First-principles data

| formula | system | method | result |
|---|---|---|---|
| product complex of the gas-phase abstraction Ru(acac)2(CO)2 + OH → Ru(CH3C(O)CHC(CH2)O)(acac)(CO)2 + H2O | doublet; acac: acetylacetonate | ωB97X-D3(BJ) | entropy change from the isolated reactants at 298 K and 1 bar -125.4 J/(mol K); sum of Hirshfeld charges on the atoms of the first reactant 0.18 e; total spin population on the atoms of the first reactant 1.00 |
| the reactant complex of the gas-phase protolysis Nb(CH3O)2Cl3 + CH3OH → Nb(CH3O)3Cl2 + HCl | singlet | ωB97X-D3(BJ) | entropy change from the isolated reactants at 298 K and 1 bar -155.5 J/(mol K); sum of Hirshfeld charges on the atoms of the first reactant -0.16 e |
| gas-phase pre-insertion complex of WCl$_{5}$ and GeH$_{2}$ leading to W(GeH$_{2}$Cl)Cl$_{4}$ | in the doublet electronic state | ωB97X-D3(BJ) | entropy change from the isolated reactants at 298 K and 1 bar -150.4 J/(mol K); r_W–H (extra reactant–reactant bond) 1.85 angstrom; bond order (Mayer) of the additional W···H bonding interaction between the reactants 0.47; sum of Hirshfeld charges on the atoms of the first reactant -0.06 e; total spin population on the atoms of the first reactant 1.00 |
| reactant complex of the gas-phase ligand exchange Sc(acac)3 + BH3 → ScH(acac)2 + BH2OC(CH3)(CHC(CH3)(O)) | singlet; acac: acetylacetonate | ωB97X-D3(BJ) | entropy change from the isolated reactants at 298 K and 1 bar -143.9 J/(mol K); r_C–B (extra reactant–reactant bond) 1.81 angstrom; bond order (Mayer) of the additional C···B bonding interaction between the reactants 0.59; sum of Hirshfeld charges on the atoms of the first reactant 0.39 e |
| pre-reactive complex for the protonolysis reaction NiCl$_{2}$ + HI → NiClI + HCl in the gas phase | 2S+1 = 3 | ωB97X-D3(BJ) | entropy change from the isolated reactants at 298 K and 1 bar -105.2 J/(mol K); sum of Hirshfeld charges on the atoms of the first reactant -0.29 e; total spin population on the atoms of the first reactant 1.90 |
| the product complex of the gas-phase protolysis Co(CH2CHCH2)(CO)3 + HN(CH3)2 → Co(N(CH3)2)(CO)3 + CH3CHCH2 | singlet | ωB97X-D3(BJ) (ωB97X-V for some structures) | entropy change from the isolated reactants at 298 K and 1 bar -173.0 J/(mol K) |
| encounter complex for gas-phase conversion of Ta(CH$_{3}$)$_{3}$Cl$_{2}$ and Zn(C$_{2}$H$_{5}$)$_{2}$ into Ta(C$_{2}$H$_{5}$)(CH$_{3}$)$_{3}$Cl and Zn(C$_{2}$H$_{5}$)Cl by ligand exchange | multiplicity: singlet | ωB97X-D3(BJ) | entropy change from the isolated reactants at 298 K and 1 bar -177.3 J/(mol K); sum of Hirshfeld charges on the atoms of the first reactant 0.03 e |
| pre-reactive complex for the protonolysis reaction Ti(OH)$_{2}$F$_{2}$ + H$_{2}$O → Ti(OH)$_{3}$F + HF in the gas phase | multiplicity: singlet | ωB97X-D3(BJ) | entropy change from the isolated reactants at 298 K and 1 bar -158.9 J/(mol K); sum of Hirshfeld charges on the atoms of the first reactant -0.18 e |
| encounter complex for gas-phase conversion of RuHCl(CO)$_{3}$ and SiH$_{4}$ into RuH$_{2}$(CO)$_{3}$ and SiH$_{3}$Cl by ligand exchange | multiplicity: singlet | ωB97X-D3(BJ) | entropy change from the isolated reactants at 298 K and 1 bar -136.9 J/(mol K); r_Ru–Si (extra reactant–reactant bond) 2.87 angstrom; bond order (Mayer) of the additional Ru···Si bonding interaction between the reactants 0.27; sum of Hirshfeld charges on the atoms of the first reactant -0.01 e |
| product complex (PC) for Si(NH$_{2}$)(OCH$_{3}$)$_{3}$ + NH$_{3}$ → Si(NH$_{2}$)$_{2}$(OCH$_{3}$)$_{2}$ + CH$_{3}$OH (protolysis, gas phase) | multiplicity: singlet | ωB97X-D3(BJ) | entropy change from the isolated reactants at 298 K and 1 bar -138.6 J/(mol K); sum of Hirshfeld charges on the atoms of the first reactant -0.08 e |
| encounter complex in the gas-phase silyl-transfer reaction between ScCl$_{3}$ and Si$_{2}$Cl$_{6}$ yielding Sc(SiCl$_{3}$)Cl$_{2}$ and SiCl$_{4}$ | multiplicity: singlet | ωB97X-D3(BJ) | entropy change from the isolated reactants at 298 K and 1 bar -160.2 J/(mol K); r_Sc–Cl (extra reactant–reactant bond) 2.59 angstrom; bond order (Mayer) of the additional Sc···Cl bonding interaction between the reactants 0.38; sum of Hirshfeld charges on the atoms of the first reactant -0.29 e |
| the product complex of the gas-phase ligand exchange SiF2(CH3)2 + Al(CH3)3 → SiF(CH3)3 + Al(CH3)2F | singlet | ωB97X-D3(BJ) | entropy change from the isolated reactants at 298 K and 1 bar -158.2 J/(mol K); r_F–Al (extra reactant–reactant bond) 1.97 angstrom; bond order (Mayer) of the additional F···Al bonding interaction between the reactants 0.35; sum of Hirshfeld charges on the atoms of the first reactant -0.03 e |
| reactant complex of the gas-phase reaction MoO2(acac)2 + C6H5OH → MoO(OC6H5)(acac)2(OH) | singlet; second reactant: a molecular model of a phenolic hydroxyl; surface modeled: an oxidised carbon mask, or a resist; acac: acetylacetonate | ωB97X-D3(BJ) | entropy change from the isolated reactants at 298 K and 1 bar -184.2 J/(mol K); sum of Hirshfeld charges on the atoms of the first reactant 0.03 e |
| product adduct in the gas-phase ligand-exchange reaction of TaHBr$_{4}$ with AlH$_{3}$ to give TaH$_{2}$Br$_{3}$ and AlH$_{2}$Br | multiplicity: singlet | ωB97X-D3(BJ) | entropy change from the isolated reactants at 298 K and 1 bar -149.3 J/(mol K); r_Ta–Al (extra reactant–reactant bond) 2.77 angstrom; bond order (Mayer) of the additional Ta···Al bonding interaction between the reactants 0.49; r_Ta–H (extra reactant–reactant bond) 1.87 angstrom; bond order (Mayer) of the additional Ta···H bonding interaction between the reactants 0.51; sum of Hirshfeld charges on the atoms of the first reactant -0.06 e |
| SiCl(OCH$_{3}$)$_{2}$(CH$_{2}$CH$_{2}$CH$_{3}$)···Si(OCH$_{3}$)(OSiH$_{3}$)$_{3}$ product complex formed from Si(OCH$_{3}$)$_{3}$(CH$_{2}$CH$_{2}$CH$_{3}$) and SiCl(OSiH$_{3}$)$_{3}$ in the gas phase | singlet; second reactant: a molecular model of a chloride; surface modeled: silica | ωB97X-D3(BJ) | entropy change from the isolated reactants at 298 K and 1 bar -207.8 J/(mol K); sum of Hirshfeld charges on the atoms of the first reactant 0.08 e |